At the HSE06-D3(BJ)//r2SCAN+rVV10 level, the etch step (*O)SnF3 + HF(g) + H2O(g) → *OH + H2O(g) + SnF4(g) (HF breaking the last Sn-O back bond, with H2O as the proton's relay; once the site has reacted with 2 HF; Sn in place of the reacting Si atom; the site also has a dative bond to *OH) on single-silanol-terminated (101) surface of α-cristobalite SiO<sub>2</sub> with a hydroxyl density of 4.9 nm⁻² (periodic slab with a lateral area of 1.63 nm²) (remark: r2SCAN+rVV10 missed its lab check on barriers; a barrierless path may exist; a higher saddle may lie on the way; the saddle covers only a later part of the step) shows a ΔE<sub>TS</sub> vs. isolated reactants of -0.31 eV.

According to rev-vdW-DF2//r2SCAN+rVV10, the etch step (*N)2(*NH)Si(NH2) + HF(g) → (*N)2(*NH)SiF + NH3(g) (HF replacing NH2) on a-Si<sub>3</sub>N<sub>4</sub> (NH<sub>2</sub> areal density = 4.3 nm⁻², NH areal density = 4.3 nm⁻²) (at the Si atom initially coordinated to four N atoms at 1.71, 1.71, 1.81 and 1.85 Å, breaking the 1.71 Å bond, 1.16 nm² supercell) (remark: r2SCAN+rVV10 missed its lab check on barriers; a proton is already shared or passed in the adsorbed state; its edge-sharing tetrahedra may be unusually reactive; one patch of a glass that a learned potential made; one site of one small amorphous model; other bonds change too; the surface is metastable, as it has a lower form) has an E<sub>act</sub> (adsorbed reactants → TS) of 1.03 eV.

At the rev-vdW-DF2 level, the surface reaction Al(CH<sub>3</sub>)<sub>3</sub>Cl* + ZrCl<sub>3</sub>* → Al(CH<sub>3</sub>)<sub>2</sub>Cl* + Zr(CH<sub>3</sub>)Cl<sub>3</sub>* on Al-terminated D0_23-ZrAl<sub>3</sub>(110) (remark: this method missed its lab check; the path's real top is probably higher; only an estimate, as no saddle converged) shows an E<sub>a</sub> relative to separately adsorbed reactants of 0.13 eV.

According to HSE06 on r2SCAN+rVV10 geometries, La- and H-doped o-ZrO<sub>2</sub> (Pca2₁), La on 3.12% of cation sites and H on 1.56% of anion sites (fully relaxed, one Zr<sub>31</sub>LaO<sub>63</sub>H SQS, uniform shift-across (SA) switching path through Pbcm, O passing through the cation planes) (remark: not checked against measurements) has a ferroelectric switching energy barrier of 160.6 meV per formula unit.

At the hybrid DFT (HSE06) level, a C atom (bonded to 1 C at 1.47 Å and 3 Si at 1.70 to 1.97 Å; bonded to the added C; 5.5 Å into the 4H-SiC from the interface at the Si face (0001) of 4H-SiC) at interstitial C (charge -2; 6.6 Å into the 4H-SiC from the interface at the Si face (0001) of 4H-SiC) in a stack of SiO<sub>2</sub> on polar 4H-SiC surfaces (remark: one small model of the interface) shows an IAO partial charge on C in the ground state of -0.98 e.

At the RPBE//rev-vdW-DF2 level, NH<sub>3</sub>* → NH<sub>2</sub>* + H* on Rh(211) already carrying 9.4 × 10¹⁴ NH/cm² (simulation cell of 1.07 nm² in the surface plane) shows an E<sub>TS</sub> − E<sub>IS</sub>, with the adsorbed reactant as initial state of 1.44 eV, a reverse activation energy relative to the separately adsorbed products of 0.89 eV and a TS energy vs. gas-phase reactant of 1.24 eV.

According to PBEsol on rescaled r2SCAN geometries, the He–vacancy complex in W in Pm-3n, cubic (the lowest of the inequivalent W sites, vacancies in equilibrium, under 1 bar of He, if no compound forms) (remark: not checked against measurements) has a log10 of the equilibrium concentration of dissolved He in atoms per host atom at 100 °C of -80.6, a log10 of the equilibrium concentration of dissolved He in atoms per host atom at 400 °C of -47.4 and a log10 of the equilibrium concentration of dissolved He in atoms per host atom at 800 °C of -32.0.

At the LAK on r2SCAN geometries level, an O atom (bonded to 3 In; 2.95 Å from the defect) at an O vacancy with one H 2.5 Å away (charge -1; as H on metal; the missing O was bonded to 4 In; the metals nearest to the vacant site are In at 1.9 Å, In at 2.0 Å, In at 2.5 Å, In at 2.7 Å and Ga at 3.6 Å) in low-density amorphous InGaZnO<sub>4</sub> (5.53 g/cm³) (remark: such values missed their lab check; a learned potential made the glass; metals trap two of the electrons, and in HSE06 such forms are almost never as stable as charge +1; includes a lasting rearrangement of the glass) shows an oxygen-17 quadrupolar coupling C_Q of 3.24 MHz.

According to PBEsol ΔSCF on r2SCAN+rVV10 geometries, a surface Al atom (bonded to 3 O, and to C and Zn of the adsorbate; level with the adsorbate-free surface's top heavy atom) beside intact adsorbed ZnEt2 on bare amorphous Al<sub>2</sub>O<sub>3</sub> substrate (coverage 0.90 × 10¹⁴ cm⁻²) (remark: its lab check passed, but had no case like this; one small patch, and a learned potential made the glass; at best metastable, as a reacted form is lower; a bond of the surface opens) has an Al 2p3/2 CLS relative to the substrate component of -1.15 eV.

According to PBE0-D3(BJ)/SMD//B3LYP-D4, neutral Si–O bond hydrolysis in SiF<sub>3</sub>–OSi(OH)<sub>3</sub> (SiO<sub>2</sub> cluster model) in water (no additional explicit waters, 1 M etchant, associative pathway) (remark: this method missed its lab check; the change with temperature is unreliable) has a log10 of the per-bond transition state theory rate in s⁻¹ at 80 °C in pure H2O of -4.6 and a log10 of the per-bond transition state theory rate in s⁻¹ at 160 °C in pure H2O of -2.3.

According to r2SCAN+rVV10, 3-atom Re cluster on the Al(111) surface (minimum-energy surface-parallel geometry) has a smallest Re-Re separation within the cluster of 2.44 Å, a d<sub>min</sub>(Al_surf) of 2.48 Å, a cluster net spin magnetic moment from Hirshfeld analysis of 1.6 μ_B and an adhesion energy relative to the free cluster frozen in its supported geometry (positive = bound) of 10.19 eV.

According to ωB97M-V/SMD//B3LYP-D4 with 12 explicit outer waters, the reaction [Cr(C<sub>2</sub>H<sub>7</sub>O<sub>7</sub>P<sub>2</sub>)(H<sub>2</sub>O)<sub>5</sub>]²⁺ ⇌ [Cr(C<sub>2</sub>H<sub>6</sub>O<sub>7</sub>P<sub>2</sub>)(H<sub>2</sub>O)<sub>4</sub>]⁺ + H<sub>2</sub>O + H⁺ in aqueous solution (ligand, in any protonation state: 1-hydroxyethane-1,1-diphosphonate) (remark: this method missed its lab check; the method's mean absolute error on like measurements is 1.6 log units) has an acid dissociation exponent at 25 °C of -2.7 and a ΔG°_rxn(25 °C) of -15.3 kJ mol⁻¹.

According to r2SCAN on HSE06 geometries, a pair made of tungsten at the hafnium position and zirconium at the hafnium position in monoclinic HfO<sub>2</sub> (charge +1, spin 1/2, about C1 symmetry, nucleus: O with 1 W at 2.09 Å and 3 Hf at 2.19 to 2.31 Å, 2.09 Å from the atom with the most spin) has an electric quadrupole interaction constant eQV_zz/h of O-17 of -2.61 MHz and an integrated spin magnetization in the atom's Voronoi volume of 0.043 electrons.

According to RPBE, AlAs in F-43m, cubic (relaxed shear on the (111) plane in the [11-2] direction at a fixed hydrostatic pressure of −2 GPa, stress and strain measured from equilibrium at that pressure) has a true shear stress at a shear strain of 21% of 4.73 GPa, a true shear stress at a shear strain of 24.5% of 5.16 GPa, a true shear stress at a shear strain of 28% of 5.51 GPa, a true shear stress at a shear strain of 31.5% of 5.79 GPa, a true shear stress at a shear strain of 35% of 5.95 GPa and a true shear stress at a shear strain of 38.5% of 6.00 GPa.

According to hybrid DFT (HSE06), Mg on Si's site next to interstitial F in 4H-SiC in P63mc (4H polytype, charge +1, spin 1, on the quasi-cubic site of Si, about Cs symmetry, nucleus: Si with 4 C at 1.85 to 1.89 Å, 1.85 Å from the atom with the most spin, mean of 2 alike, the lower in isotropic coupling's size of 2 such) (remark: the isotropic part lacks core polarization) has a ²⁹Si isotropic hyperfine coupling constant of 13.9 MHz and an axial component b of the ²⁹Si hyperfine tensor (A∥ = a + 2b) of -0.17 MHz.

According to r2SCAN ΔSCF on r2SCAN+rVV10 geometries, a Cl atom (bonded to Ta; Cl-Ta 2.36 Å) of intact adsorbed TaCl5 on pristine CoSi<sub>2</sub>(111) terminated by a complete Si–Co–Si triple layer (coverage 0.91 × 10¹⁴ cm⁻²) (remark: not checked against measurements; at best metastable, as a reacted form is lower) has an initial-state part of the Cl 2p3/2 shift (relative to Cl bonded to Ta in gaseous TaCl5, a mean over 5 such atoms, after adding the adsorbate-free surface's work function) of -0.92 eV.

At the transition-state theory with Eckart tunneling on r2SCAN-D4//ωB97X-D3(BJ) level, the gas-phase abstraction SiH(N(CH3)2)3 + NH2 → Si(N(CH3)2)3 + NH3 shows a common logarithm of the high-pressure limiting rate coefficient in cm³ molecule⁻¹ s⁻¹ at 100 °C of -11.8, a common logarithm of the high-pressure limiting rate coefficient in cm³ molecule⁻¹ s⁻¹ at 200 °C of -12.0, a common logarithm of the high-pressure limiting rate coefficient in cm³ molecule⁻¹ s⁻¹ at 300 °C of -12.0 and a common logarithm of the high-pressure limiting rate coefficient in cm³ molecule⁻¹ s⁻¹ at 400 °C of -12.1.

At the DD-RSH-CAM level, iridium at the boron position in zinc-blende BP in F-43m, cubic (remark: spin-orbit coupling matters here, and is left out; less sure for a partly filled d or f shell; a charge may not be stable) shows an acceptor level (-1/0) above E<sub>v</sub> of 1.87 eV and an acceptor level (-1/0) below E<sub>c</sub> of 0.09 eV.

According to r2SCAN + T-matrix and Boltzmann transport, barium at the zinc position in wurtzite ZnO (electrically neutral, 1x10^20 defects/cc) (remark: this method missed its lab check; the longest shear waves are probably too slow) has a mean phonon-defect scattering rate at 0.5 THz (force-constant perturbation only) of 0.11 ns⁻¹ and a mean phonon-defect scattering rate at 1 THz (force-constant perturbation only) of 2.4 ns⁻¹.

According to PBE0-D3(BJ)/SMD//B3LYP-D4, the reaction of the F⁻ anion with SiH<sub>2</sub>F–GeH<sub>3</sub> (model compound for SiGe) that cleaves the Si–Ge linkage in water (associative pathway, 3 additional explicit waters, etchant concentration 1 mol/L) (remark: this method missed its lab check; the change with temperature is unreliable; ωB97M-V's barriers for Ge and SiGe are far above those from measured etch rates) has a log10(k<sub>Eyring</sub>/s⁻¹) per bond at 80 °C with 1 mol/L etchant of 5.4.

According to ωB97M-V//r2SCAN+rVV10, the reaction Zr* + 4 F* + HNMe2(g) → Zr vacancy + ZrF3(NMe2)(g) + HF(g) at a top Zr atom (originally bonded to 6 F) on amorphous form of ZrF<sub>4</sub> (lateral cell area of 1.39 nm²) (remark: r2SCAN+rVV10 missed its lab check on which materials etch; one site of one small amorphous model) has a ΔE<sub>rxn</sub> per atom removed (overall reaction) of 4.12 eV.

At the RPBE//rev-vdW-DF2 level, the reaction Al(C2H5)Cl* → Al(C2H5)* + Cl* on Al/Cu-terminated θ-CuAl2(101) (remark: this method puts whole depositions too far uphill) shows a reaction energy for separately adsorbed reactants and products of -0.07 eV.

At the DD-PBE0 on HSE06 geometries level, tantalum at the hafnium position in HfZrO<sub>4</sub> in Pc, monoclinic (polar orthorhombic structure, Hf and Zr in alternate (001) atomic planes, charge -1, spin quantum number 1, close to C1 point symmetry) shows a total hafnium spin population of 0.06 electrons, a total oxygen spin population of 0.51 electrons, a total tantalum spin population of 1.24 electrons and a total zirconium spin population of 0.19 electrons.

According to r2SCAN on HSE06 geometries, a pair made of hafnium at the zirconium position and silicon at the zirconium position in monoclinic ZrO<sub>2</sub> (charge -1, spin 1/2, about C1 symmetry, nucleus: Hf with 7 O at 2.04 to 2.26 Å, part of the defect, 3.45 Å from the atom with the most spin) has an integrated spin magnetization in the atom's Voronoi volume of 0.010 electrons.

At the ωB97M-V//ωB97X-D3(BJ) level, the gas-phase ion-pair formation e⁻ + Y(allyl)3 → Y(allyl)2⁺ + allyl⁻ + e⁻ (remark: not checked against measurements) shows a thermodynamic energy threshold E<sub>thr</sub> at 0 K of 7.72 eV.

According to HSE06 on r2SCAN geometries, an O atom (bonded to 2 In and 2 Ga; 3.23 Å from the defect) at an O vacancy (charge +2; the missing O was bonded to 2 In and 1 Ga; nearest metals Ga at 1.8 Å, In at 2.0 Å, In at 2.5 Å, In at 3.4 Å and Zn at 3.5 Å) in amorphous mixed oxide of indium, gallium and zinc in the atomic proportions 3:1:1 (remark: such values missed their lab check; a learned potential made the glass; includes a lasting rearrangement of the glass) has an oxygen-17 quadrupolar coupling C_Q of 4.13 MHz.

At the DFT-PBEsol level, the band of the Si-H stretch of SiH bonded to four Mo (one mode per cell) at the reacting site before the step SiH2* → SiH* + H* (earlier: SiH4 dissociates at its bond to H, then the fragment gives H to the face) on Mo(110) with no preadsorbed species (lateral cell size 1.1 nm²) (remark: such values missed their lab check in r2SCAN+rVV10) shows a vibrational frequency in the harmonic approximation of 2118 cm^-1.

According to RPBE//rev-vdW-DF2, the reaction AlH3(N(CH3)3)* → AlH2(N(CH3)3)* + H* on Ru(0001) precovered with 3.1 Me-amd per nm² (1.59 nm² cell, Me-amd: N,N'-dimethylacetamidinate) (remark: the reactant is unbound in this method, so this means little) has an E<sub>TS</sub> − E<sub>IS</sub>, with the adsorbed reactant as initial state of 0.18 eV.

At the r2SCAN+rVV10 level, the removal of one surface atom as SiI3(g) on clean (2×2) adatom-reconstructed Si(111) surface, with rest atoms, after uptake of 10.4 I atoms/nm² (lateral cell area of 1.53 nm²) (remark: not checked against measurements; a rebuilt layer, which a real surface needn't reach; an upper bound) shows a lowest removal energy found among the sites, with any ligands supplied by the surface of 0.69 eV.

According to rev-vdW-DF2 with HSE06 band edges, bismuth at the lithium position in ferroelectric LiNbO<sub>3</sub> in R3c, rhombohedral (using elemental reference phases for the atomic chemical potentials) (remark: not checked against measurements) has a defect formation energy with E<sub>F</sub> halfway between the VBM and CBM of 2.30 eV and a thermodynamically stable charge state at E<sub>F</sub> = E<sub>VBM</sub> + E<sub>g</sub>/2 of 2 e.

At the DFT (r2SCAN) level, an O-vacancy center near the dielectric/semiconductor interface of HfO<sub>2</sub>/SiO<sub>2</sub>/s-Si<sub>0.75</sub>Ge<sub>0.25</sub>(001) (strained to Si) (0.9 Å into the amorphous SiO2 from interface 1, the upper (001) face of Si0.75Ge0.25 against SiO2, at a site bonded to 2 Si, Fermi level at the VBM of Si0.75Ge0.25, against O2 molecules) (remark: one site in one model; not checked against measurements) shows an E^f (q = 0) of 5.43 eV.

According to DFT (r2SCAN), a free-standing 2.05 nm diameter [0001] nanowire of MoP in P-6m2 (73 atoms per repeat, as Mo37P36) (remark: this method missed its lab check on elements' work functions; magnetic here, unlike the bulk, perhaps spuriously) has an electron work function of 4.38 eV.